Computed values

Within r²SCAN, Al$_{2}$LaO$_{7}$Sr$_{2}$ (I4/mmm, tetragonal) is found to have a logarithmic derivative of the magnetic moment with respect to volume of 0.21 and a K of 154 GPa.